Calculated properties

With r2SCAN, we obtain for HgCdPbSeTe2 (space group Cm) (remark: doubtful: the cell and its end members may not have kept one structure) an energy of mixing ΔE_mix (reference states: PbCd2SeTe2 and PbHg2SeTe2, both in space group Cm) of 1.675 meV per atom.